Relaxed structures from a DFT study of interstitial Si near the interface of SiO2 on Si3N4

They can include metastable forms and reference structures, such as a clean host or a free molecule. Learned potentials proposed many of the starting structures, and made any amorphous part.

A periodic cell (H11N81O75Si98, charge +3, net moment 1 μB), relaxed in r2SCAN:
265
Lattice="11.3 0 0 0 11.3 0 0.0291 0.0511 25.4063" pbc="T T T"
O 6.306 10.143 0.143
Si 6.875 8.627 0.248
N 1.803 6.48 0.33
Si 3.216 9.741 0.322
O 10.509 10.588 0.307
O 8.989 5.905 0.389
N 10.721 7.867 0.426
Si 9.647 2.24 0.667
O 4.983 5.933 0.793
N 4.191 8.37 0.82
O 11.086 2.952 0.938
N 1.674 9.276 0.877
Si 1.155 2.018 1.064
Si 6.108 4.803 1.069
N 3.775 11.152 1.104
N 8.3 3.076 1.236
Si 3.477 3.826 1.317
Si 5.505 10.909 1.283
Si 10.026 6.615 1.404
N 6.255 1.04 1.603
O 2.556 2.54 1.684
N 5.087 3.515 1.719
N 9.272 0.865 1.838
N 6.642 7.968 1.843
Si 10.631 11.114 1.867
Si 7.768 1.581 2.038
N 11.224 5.517 1.99
Si 1.549 6.141 1.952
N 0.667 0.888 2.228
N 2.729 4.968 2.333
N 7.114 5.271 2.416
Si 5.037 8.415 2.378
Si 1.311 9.195 2.574
Si 5.519 2.158 2.718
Si 8.039 3.873 2.733
N 5.212 10.051 2.81
Si 7.412 6.904 2.927
N 9.162 7.075 2.928
H 10.271 9.051 2.932
N 10.983 9.77 2.857
Si 3.764 11.019 2.894
N 1.495 7.545 3.068
N 7.092 2.543 3.385
Si 10.994 4.627 3.431
H 3.701 6.821 3.462
N 2.387 10.183 3.516
N 4.312 1.266 3.641
N 0.881 3.438 3.748
N 9.479 3.883 3.687
N 4.445 7.463 3.699
H 9.693 1.511 3.843
Si 0.705 1.706 3.835
Si 2.396 4.244 3.845
N 10.454 1.331 4.479
N 11.193 5.995 4.648
Si 9.708 6.744 4.554
N 6.883 7.222 4.61
N 2.447 5.671 4.732
Si 1.379 6.925 4.71
N 1.948 1.144 4.918
N 3.436 3.517 4.998
Si 3.524 1.855 5.107
Si 1.895 10.713 5.094
H 7.393 2.378 5.184
Si 5.265 7.149 5.171
N 8.558 5.51 5.289
Si 9.047 3.872 5.378
N 0.331 10.39 5.675
Si 10.286 0.295 5.77
N 8.039 2.641 5.942
N 9.286 7.777 5.876
Si 3.316 4.972 5.964
N 4.88 5.638 6.047
Si 7.83 6.831 6.001
H 10.919 4.885 6.247
N 1.868 7.706 6.202
N 3.086 10.144 6.236
N 8.92 10.675 6.276
H 5.567 10.661 6.432
N 5.095 8.254 6.541
N 10.205 4.234 6.576
N 4.18 1.527 6.691
Si 3.375 8.522 6.774
Si 9.311 9.092 6.917
Si 4.294 11.126 6.971
N 10.744 0.853 7.297
N 2.279 5.174 7.373
N 7.016 6.539 7.447
Si 0.374 10.641 7.372
Si 7.452 2.467 7.545
Si 5.799 5.252 7.46
N 6.064 3.529 7.661
Si 1.837 6.805 7.726
N 7.711 9.154 7.768
Si 7.985 10.894 7.755
N 6.796 0.858 7.934
Si 6.339 8.132 7.865
N 10.77 9.299 7.965
Si 4.664 2.542 8.087
N 1.638 0.213 8.156
N 0.558 3.178 8.232
Si 10.229 3.803 8.227
N 3.18 7.695 8.313
Si 0.532 1.5 8.389
N 8.919 2.721 8.488
Si 1.947 4.068 8.62
N 4.225 10.836 8.708
N 3.241 3.074 8.881
N 4.898 5.525 8.871
N 0.599 6.965 8.943
N 8.892 11.18 9.194
Si 5.665 0.371 9.251
Si 0.249 8.616 9.304
Si 4.294 7.01 9.432
Si 2.607 10.963 9.436
N 10.184 4.901 9.531
N 5.621 8.136 9.473
Si 9.411 1.482 9.586
H 5.276 4.979 9.639
N 5.09 1.861 9.72
N 1.704 9.548 9.888
N 11.101 1.309 9.965
H 9.315 4.91 10.047
N 1.665 4.806 10.168
Si 0.222 5.75 10.172
N 6.481 10.653 10.317
Si 3.557 2.288 10.413
N 2.416 0.984 10.69
Si 8.07 11.192 10.684
Si 5.886 9.134 10.835
N 10.895 8.706 10.894
N 8.454 1.596 10.991
N 3.82 6.489 11.024
H 8.769 7.078 11.017
Si 2.886 5.017 11.344
Si 0.664 0.882 11.363
Si 1.159 9.23 11.474
N 3.64 3.476 11.718
Si 9.946 7.564 11.747
N 11.13 6.26 11.813
O 7.052 8.745 11.94
N 4.476 9.161 11.906
Si 3.744 7.64 12.285
N 0.936 10.688 12.305
N 8.719 10.777 12.256
N 2.021 8.027 12.433
Si 9.086 1.199 12.506
N 10.813 1.632 12.601
O 2.191 5.415 12.786
O 5.637 4.719 12.899
Si 1.11 6.618 12.894
Si 7.447 9.947 13.005
N 6.094 11.058 13.052
Si 4.541 3.532 13.214
N 9.612 8.19 13.316
Si 4.627 10.233 13.287
H 10.104 9.071 13.438
O 3.315 11.153 13.492
O 5.375 2.234 13.625
O 8.02 1.663 13.676
N 4.661 7.019 13.726
Si 1.761 10.8 13.775
Si 6.045 5.943 13.869
O 7.475 6.75 13.895
Si 6.5 1.148 13.971
Si 0.124 1.921 14.14
O 1.027 3.263 14.402
O 0.759 6.91 14.489
Si 8.419 7.957 14.517
O 1.104 0.704 14.592
O 3.591 3.778 14.601
N 7.543 9.433 14.66
O 1.629 9.487 14.735
N 4.803 9.519 14.904
O 10.207 1.974 15.172
Si 4.557 7.887 15.183
O 6.204 5.155 15.295
Si 2.269 3.349 15.422
Si 1.457 8.053 15.385
O 6.369 0.525 15.487
Si 6.265 10.188 15.645
O 3.002 7.368 15.793
O 9.112 7.772 15.97
O 2.342 2.05 16.387
O 5.531 7.34 16.37
O 1.768 4.773 16.512
Si 6.329 5.934 16.696
Si 10.283 1.939 16.769
O 10.446 5.796 16.857
O 0.929 8.168 16.899
O 8.775 1.743 17.199
Si 2.874 6.095 17.207
O 6.117 9.923 17.245
O 0.059 0.867 17.295
O 10.946 3.312 17.301
Si 9.253 6.831 17.267
Si 1.665 0.903 17.442
Si 0.199 4.764 17.45
O 7.788 6.112 17.355
O 1.99 10.575 17.472
O 5.412 5.081 17.687
Si 1.24 9.268 18.12
O 4.605 2.805 18.375
O 6.868 0.682 18.627
Si 7.963 1.821 18.581
O 7.221 3.261 18.634
Si 5.846 10.763 18.623
O 9.657 7.52 18.676
O 11.09 9.682 18.681
O 4.394 0.168 18.77
O 2.239 1.522 18.817
Si 5.743 3.896 18.758
O 0.601 5.149 18.93
Si 3.819 1.626 19.181
O 2.115 8.388 19.188
Si 9.983 8.868 19.562
O 9.046 1.523 19.725
O 8.572 9.602 19.782
O 6.048 9.843 19.939
O 5.688 4.67 20.153
O 3.818 6.582 20.245
Si 2.505 7.506 20.539
Si 0.756 4.994 20.573
O 3.963 2.126 20.702
O 1.891 3.852 20.703
Si 7.378 9.856 20.878
O 1.305 6.478 20.964
O 10.659 8.78 21.037
Si 4.833 5.637 21.127
Si 8.96 1.01 21.266
O 10.664 4.548 21.3
O 7.652 0.05 21.494
Si 3.155 3.254 21.54
O 10.233 0.08 21.606
O 2.884 8.522 21.73
O 8.945 2.431 22.045
O 4.01 4.551 22.008
O 5.812 6.558 21.979
O 7.295 8.722 22.024
Si 10.848 9.988 22.149
O 1.119 10.315 22.389
Si 10.04 3.552 22.486
O 2.647 2.448 22.81
Si 6.831 7.415 22.894
O 11.284 2.67 22.99
Si 2.187 9.258 22.99
O 8.109 6.491 23.285
O 10.117 9.459 23.482
Si 1.4 2.929 23.688
O 9.348 4.334 23.722
O 1.45 4.617 23.722
O 1.274 8.174 23.785
O 3.677 6.55 23.988
O 3.233 9.855 24.077
Si 8.33 5.369 24.449
N 6.115 7.786 24.402
Si 2.539 5.504 24.565
H 9.576 1.771 24.714
O 1.5 1.869 24.911
O 6.909 4.777 25.011
Si 4.696 7.174 25.129
Si 9.959 9.266 25.077
O 3.344 4.232 25.174
Si 1.078 7.999 25.378
O 8.445 8.88 25.355

A periodic cell (H11N81O75Si98, charge +3, net moment 1 μB), relaxed in r2SCAN:
265
Lattice="11.3 0 0 0 11.3 0 0.0291 0.0511 25.4063" pbc="T T T"
Si 1.02 7.941 0.002
O 6.285 10.131 0.142
N 1.784 6.477 0.342
Si 6.85 8.615 0.251
Si 3.202 9.731 0.343
O 10.482 10.573 0.308
O 8.971 5.905 0.362
N 10.693 7.858 0.436
Si 9.633 2.233 0.667
O 4.968 5.919 0.79
N 4.172 8.358 0.827
O 11.078 2.941 0.919
N 1.655 9.273 0.884
Si 1.144 2.003 1.05
Si 6.094 4.79 1.08
N 3.764 11.144 1.107
N 8.293 3.078 1.242
Si 3.461 3.815 1.319
Si 5.495 10.903 1.288
Si 9.999 6.598 1.409
N 6.245 1.036 1.598
O 2.545 2.523 1.666
N 5.071 3.504 1.72
N 9.257 0.859 1.827
N 6.626 7.954 1.839
Si 10.614 11.108 1.871
Si 7.758 1.579 2.039
N 11.203 5.502 1.988
Si 1.527 6.13 1.966
N 0.658 0.875 2.212
N 2.71 4.954 2.33
N 7.103 5.263 2.416
Si 5.025 8.406 2.39
Si 1.295 9.19 2.59
Si 5.508 2.148 2.721
Si 8.03 3.867 2.747
N 5.203 10.044 2.809
Si 7.396 6.897 2.939
N 9.145 7.063 2.925
N 10.967 9.762 2.856
Si 3.754 11.013 2.904
H 10.254 9.048 2.957
N 1.479 7.537 3.072
N 7.08 2.535 3.385
Si 10.982 4.615 3.438
H 3.678 6.825 3.478
N 2.378 10.175 3.518
N 4.304 1.258 3.639
N 0.872 3.425 3.74
N 9.47 3.868 3.699
N 4.434 7.457 3.704
Si 0.7 1.692 3.83
H 9.676 1.574 3.89
Si 2.385 4.235 3.85
N 10.455 1.304 4.466
N 11.183 5.985 4.643
Si 9.695 6.731 4.56
N 6.869 7.232 4.608
N 2.44 5.665 4.729
Si 1.368 6.917 4.723
N 1.945 1.136 4.908
N 3.43 3.511 4.994
Si 3.518 1.85 5.112
Si 1.89 10.706 5.105
H 7.392 2.378 5.199
Si 5.256 7.15 5.181
N 8.543 5.509 5.281
Si 9.04 3.884 5.399
N 0.327 10.385 5.675
Si 10.282 0.289 5.774
N 8.044 2.639 5.95
N 9.279 7.776 5.868
Si 3.311 4.969 5.966
N 4.875 5.634 6.045
Si 7.821 6.831 5.999
N 1.861 7.7 6.206
N 3.085 10.137 6.233
H 10.92 4.888 6.273
N 8.917 10.669 6.273
H 5.565 10.657 6.421
N 5.089 8.253 6.545
N 10.206 4.235 6.596
N 4.179 1.521 6.684
Si 3.369 8.517 6.784
Si 9.308 9.087 6.919
Si 4.295 11.12 6.97
N 10.743 0.852 7.296
N 2.273 5.166 7.367
N 7.009 6.538 7.445
Si 0.368 10.635 7.379
Si 5.794 5.249 7.464
Si 7.452 2.464 7.554
N 6.062 3.525 7.654
Si 1.833 6.797 7.736
N 7.708 9.15 7.763
Si 7.983 10.891 7.754
N 6.794 0.854 7.926
Si 6.337 8.131 7.876
N 10.766 9.29 7.963
Si 4.663 2.535 8.088
N 1.637 0.21 8.15
N 0.555 3.178 8.236
Si 10.226 3.806 8.253
N 3.181 7.685 8.314
Si 0.53 1.495 8.393
N 8.917 2.722 8.496
Si 1.953 4.067 8.626
N 4.223 10.83 8.7
N 3.241 3.065 8.874
N 4.894 5.523 8.873
N 0.594 6.954 8.944
Si 5.663 0.363 9.249
N 8.892 11.178 9.187
Si 0.246 8.607 9.309
Si 4.297 7.01 9.445
Si 2.603 10.96 9.438
N 5.619 8.139 9.477
Si 9.408 1.478 9.593
N 10.194 4.895 9.56
H 5.272 4.977 9.641
N 5.091 1.855 9.711
N 1.701 9.543 9.876
N 11.101 1.306 9.965
H 9.336 4.893 10.094
N 1.687 4.81 10.165
Si 0.24 5.746 10.197
N 6.481 10.645 10.306
Si 3.564 2.289 10.419
N 2.418 0.983 10.681
Si 8.067 11.183 10.678
Si 5.877 9.137 10.849
N 10.902 8.688 10.897
N 8.445 1.587 10.989
N 3.84 6.499 11.033
H 8.787 7.053 11.052
Si 2.916 5.016 11.345
Si 0.664 0.87 11.37
Si 1.169 9.218 11.473
N 3.673 3.479 11.704
N 11.16 6.249 11.838
Si 9.97 7.544 11.77
O 7.045 8.741 11.947
N 4.47 9.184 11.915
N 8.724 10.759 12.234
Si 3.754 7.65 12.306
N 0.948 10.68 12.29
N 2.029 8.02 12.421
Si 9.096 1.178 12.497
N 10.8 1.604 12.599
O 2.226 5.405 12.779
O 5.632 4.752 12.901
Si 1.15 6.605 12.925
Si 7.45 9.952 12.999
N 6.103 11.08 13.042
Si 4.551 3.549 13.229
N 9.642 8.165 13.336
Si 4.62 10.268 13.301
H 10.168 9.022 13.489
O 3.278 11.155 13.528
O 5.429 2.262 13.594
O 8.069 1.642 13.694
N 4.656 7.048 13.749
Si 1.72 10.764 13.798
Si 6.027 5.961 13.893
O 7.469 6.763 13.926
Si 6.528 1.166 13.96
Si 0.138 1.901 14.129
O 1.218 3.097 14.182
O 0.885 6.861 14.53
Si 8.434 7.963 14.526
O 0.938 0.577 14.643
O 3.635 3.778 14.605
O 1.578 9.442 14.714
N 7.592 9.461 14.654
N 4.86 9.565 14.895
O 10.297 2.213 15.215
Si 4.562 7.935 15.209
O 6.204 5.136 15.307
Si 2.281 3.325 15.389
Si 1.583 8.011 15.426
O 6.402 0.556 15.482
Si 6.307 10.216 15.612
O 3.106 7.647 15.91
O 9.132 7.787 15.982
O 2.457 1.909 16.236
O 5.691 7.409 16.295
O 1.576 4.395 16.456
Si 6.382 5.969 16.665
Si 10.28 1.994 16.802
O 10.517 5.774 16.798
O 0.855 8.21 16.875
O 8.784 1.57 17.168
Si 9.329 6.78 17.219
O 6.173 9.971 17.234
O 0.11 0.928 17.262
Si 1.718 0.937 17.337
O 7.854 6.08 17.331
Si 0.242 4.669 17.378
O 2.024 10.583 17.465
O 10.666 3.341 17.585
O 5.471 5.218 17.762
Si 1.186 9.316 17.983
O 4.688 2.827 18.337
Si 8 1.821 18.542
O 7.287 3.288 18.561
Si 3.977 7.728 18.649
Si 5.874 10.799 18.593
O 6.861 0.732 18.717
O 2.283 1.569 18.72
Si 5.814 3.932 18.688
O 9.725 7.489 18.652
O 4.408 0.175 18.76
O 11.172 9.664 18.799
O 0.603 5.168 18.881
Si 3.849 1.663 19.106
O 2.291 8.269 19.12
Si 10.003 8.8 19.573
O 9.056 1.543 19.724
O 8.593 9.539 19.793
O 6.049 9.809 19.889
O 5.728 4.654 20.147
O 3.786 6.692 20.12
Si 0.634 4.88 20.467
O 3.939 2.161 20.643
O 1.761 3.749 20.669
Si 2.316 7.441 20.663
Si 7.375 9.825 20.849
O 1.23 6.354 21.002
Si 4.874 5.586 21.105
O 10.683 8.715 21.059
Si 8.942 0.985 21.241
O 10.559 4.487 21.241
Si 3.067 3.233 21.469
O 7.637 11.316 21.459
O 10.209 11.335 21.57
O 2.788 8.481 21.753
O 3.849 4.631 21.858
O 5.719 6.615 21.939
O 7.259 8.698 22.002
O 8.91 2.368 22.08
Si 10.821 9.963 22.15
O 1.094 10.314 22.396
Si 9.995 3.513 22.475
O 2.651 2.48 22.799
Si 6.794 7.414 22.897
O 11.276 2.672 22.961
Si 2.134 9.271 23.045
O 8.036 6.438 23.247
O 10.095 9.444 23.482
Si 1.384 2.934 23.68
O 9.317 4.319 23.702
O 1.424 4.619 23.728
O 1.234 8.17 23.807
O 3.648 6.538 23.989
O 3.218 9.847 24.085
Si 8.3 5.343 24.443
N 6.078 7.779 24.394
Si 2.509 5.497 24.583
H 9.553 1.773 24.709
O 1.489 1.863 24.889
O 6.882 4.757 25.01
Si 4.667 7.161 25.14
Si 9.932 9.253 25.083
O 3.326 4.226 25.173
O 8.414 8.853 25.315

A periodic cell (H11N81O75Si98, charge +4), relaxed in r2SCAN:
265
Lattice="11.3 0 0 0 11.3 0 0.0291 0.0511 25.4063" pbc="T T T"
O 6.301 10.14 0.13
Si 6.884 8.628 0.237
N 1.81 6.476 0.325
Si 3.216 9.733 0.304
O 10.529 10.589 0.305
O 8.986 5.91 0.391
N 10.727 7.869 0.423
Si 9.653 2.246 0.658
O 4.99 5.938 0.797
N 4.193 8.366 0.806
O 11.09 2.956 0.946
N 1.683 9.268 0.877
Si 1.16 2.023 1.059
Si 6.114 4.803 1.063
N 3.782 11.145 1.104
N 8.305 3.078 1.239
Si 3.483 3.827 1.313
Si 5.516 10.916 1.266
Si 10.029 6.619 1.396
N 6.263 1.039 1.607
O 2.564 2.539 1.684
N 5.093 3.515 1.72
N 9.28 0.865 1.832
N 6.642 7.973 1.843
Si 1.552 6.138 1.944
Si 10.639 11.118 1.861
Si 7.78 1.583 2.037
N 11.226 5.521 1.99
N 0.677 0.889 2.226
N 2.735 4.968 2.333
N 7.114 5.271 2.418
Si 5.032 8.399 2.361
Si 1.315 9.191 2.57
Si 5.528 2.163 2.717
Si 8.043 3.876 2.734
N 5.196 10.047 2.785
Si 7.418 6.902 2.917
N 9.164 7.08 2.927
H 10.276 9.056 2.934
N 10.991 9.772 2.856
Si 3.759 11.035 2.894
N 1.502 7.545 3.068
N 7.099 2.543 3.386
Si 10.995 4.628 3.427
H 3.687 6.825 3.452
N 2.391 10.186 3.512
N 4.319 1.266 3.641
N 0.884 3.439 3.748
N 9.481 3.887 3.691
N 4.44 7.457 3.69
H 9.694 1.536 3.848
Si 0.709 1.708 3.828
Si 2.398 4.245 3.841
N 10.459 1.33 4.472
N 11.192 5.996 4.65
Si 9.704 6.741 4.553
N 6.876 7.221 4.612
N 2.446 5.671 4.734
Si 1.374 6.924 4.706
N 1.953 1.146 4.914
N 3.437 3.517 5
Si 3.528 1.854 5.107
Si 1.896 10.717 5.088
H 7.395 2.394 5.182
Si 5.255 7.13 5.159
N 8.561 5.519 5.291
Si 9.05 3.885 5.383
N 0.333 10.393 5.67
Si 10.285 0.297 5.762
N 8.04 2.652 5.943
N 9.277 7.789 5.867
Si 3.307 4.967 5.965
Si 7.833 6.831 6.003
N 4.874 5.639 6.051
N 1.862 7.706 6.202
N 3.088 10.145 6.231
H 10.93 4.882 6.255
N 8.922 10.681 6.281
H 5.565 10.63 6.446
N 5.082 8.227 6.546
N 10.228 4.213 6.578
N 4.188 1.521 6.688
Si 3.355 8.527 6.771
Si 9.311 9.096 6.917
Si 4.294 11.124 6.979
N 10.75 0.858 7.286
N 2.273 5.173 7.374
N 7.015 6.54 7.449
Si 0.375 10.64 7.368
Si 7.451 2.47 7.542
Si 5.801 5.25 7.468
N 6.059 3.529 7.658
Si 1.826 6.804 7.727
N 7.71 9.158 7.767
Si 7.986 10.898 7.76
N 6.796 0.859 7.934
Si 6.353 8.126 7.889
N 10.767 9.304 7.962
Si 4.662 2.539 8.09
N 1.636 0.212 8.155
N 0.548 3.181 8.249
Si 10.216 3.812 8.234
N 3.181 7.696 8.31
Si 0.528 1.494 8.392
N 8.914 2.726 8.491
Si 1.95 4.075 8.631
N 4.222 10.835 8.71
N 3.236 3.071 8.878
N 4.893 5.528 8.869
N 0.596 6.967 8.94
N 8.892 11.189 9.199
Si 5.663 0.37 9.257
Si 0.244 8.619 9.307
Si 4.296 7.01 9.446
Si 2.604 10.966 9.441
N 10.177 4.912 9.532
N 5.622 8.136 9.48
Si 9.401 1.495 9.599
H 5.254 4.971 9.637
N 5.086 1.861 9.719
N 1.706 9.544 9.882
N 11.098 1.311 9.963
H 9.31 4.925 10.053
N 1.663 4.81 10.169
Si 0.219 5.756 10.181
N 6.483 10.651 10.313
Si 3.556 2.29 10.42
N 2.409 0.988 10.686
Si 8.067 11.194 10.697
Si 5.886 9.137 10.849
N 10.895 8.707 10.894
N 8.448 1.601 10.999
N 3.817 6.489 11.028
H 8.769 7.083 11.014
Si 0.66 0.882 11.375
Si 2.885 5.016 11.355
Si 1.161 9.227 11.478
N 3.639 3.476 11.718
N 11.128 6.265 11.814
Si 9.941 7.568 11.753
O 7.059 8.748 11.94
N 4.476 9.162 11.907
Si 3.746 7.64 12.296
N 0.94 10.687 12.301
N 8.722 10.78 12.259
N 2.02 8.024 12.427
Si 9.085 1.202 12.517
N 10.815 1.637 12.6
O 2.185 5.414 12.789
O 5.628 4.722 12.899
Si 1.108 6.62 12.902
Si 7.451 9.946 13.015
N 6.097 11.057 13.049
Si 4.541 3.532 13.223
N 9.607 8.191 13.319
Si 4.63 10.234 13.295
H 10.116 9.06 13.459
O 3.315 11.155 13.485
O 5.375 2.231 13.618
O 8.019 1.664 13.682
N 4.656 7.021 13.729
Si 1.764 10.798 13.779
Si 6.042 5.943 13.873
O 7.47 6.752 13.888
Si 6.499 1.147 13.976
Si 0.126 1.925 14.144
O 1.033 3.263 14.4
O 0.76 6.914 14.492
Si 8.415 7.952 14.524
O 1.099 0.701 14.587
O 3.591 3.775 14.603
N 7.543 9.432 14.666
O 1.633 9.481 14.729
N 4.803 9.519 14.905
O 10.207 1.981 15.17
Si 4.551 7.888 15.191
O 6.204 5.154 15.295
Si 2.27 3.345 15.429
Si 1.461 8.053 15.395
O 6.365 0.522 15.488
Si 6.263 10.185 15.654
O 3.003 7.372 15.8
O 9.11 7.761 15.972
O 2.341 2.041 16.384
O 5.536 7.341 16.366
O 1.77 4.763 16.519
Si 6.326 5.933 16.699
Si 10.279 1.934 16.77
O 10.443 5.789 16.861
O 0.919 8.171 16.901
O 8.771 1.731 17.195
Si 2.874 6.077 17.227
O 0.057 0.859 17.285
O 10.943 3.303 17.313
Si 9.25 6.823 17.272
O 6.113 9.92 17.25
Si 1.661 0.899 17.443
O 7.784 6.107 17.361
Si 0.194 4.757 17.457
O 1.99 10.572 17.473
O 5.397 5.083 17.682
Si 1.237 9.268 18.123
O 4.594 2.806 18.37
O 6.862 0.681 18.631
Si 7.956 1.82 18.575
O 7.213 3.261 18.615
Si 5.839 10.763 18.627
Si 5.736 3.893 18.75
O 9.655 7.518 18.677
O 11.089 9.684 18.686
O 4.386 0.166 18.768
O 2.231 1.522 18.818
O 0.607 5.149 18.932
Si 3.813 1.624 19.178
O 2.113 8.383 19.186
Si 9.978 8.868 19.561
O 9.036 1.533 19.724
O 8.568 9.604 19.78
O 6.042 9.842 19.943
O 5.687 4.666 20.147
O 3.821 6.581 20.244
Si 2.507 7.504 20.535
Si 0.758 4.994 20.575
O 3.963 2.123 20.699
O 1.889 3.85 20.71
Si 7.375 9.86 20.875
O 1.309 6.477 20.969
O 10.652 8.78 21.038
Si 4.835 5.632 21.121
Si 8.953 1.015 21.263
O 10.665 4.549 21.304
O 7.648 0.051 21.495
Si 3.16 3.251 21.537
O 10.228 0.086 21.604
O 2.887 8.524 21.725
O 8.941 2.433 22.049
O 4.012 4.55 22.008
O 5.815 6.551 21.979
O 7.297 8.724 22.024
Si 10.841 9.992 22.141
O 1.114 10.318 22.387
Si 10.04 3.55 22.483
O 2.655 2.445 22.811
Si 6.838 7.411 22.88
O 11.282 2.664 22.99
Si 2.186 9.263 22.975
O 8.116 6.492 23.283
O 10.116 9.462 23.481
Si 1.401 2.922 23.678
O 9.357 4.331 23.73
O 1.451 4.61 23.726
O 1.282 8.177 23.781
O 3.683 6.545 23.982
O 3.232 9.863 24.069
Si 8.337 5.367 24.443
N 6.127 7.78 24.399
Si 2.544 5.498 24.555
H 9.583 1.774 24.707
O 1.503 1.868 24.91
O 6.915 4.776 25.01
Si 4.706 7.164 25.115
Si 9.968 9.271 25.071
O 3.356 4.234 25.174
Si 1.081 7.992 25.368
O 8.456 8.897 25.38
